Calculated properties

According to r²SCAN+U, Cu₃YO₆ in C2/c, monoclinic has a magnetic moment per atom of 0.0 μB per atom.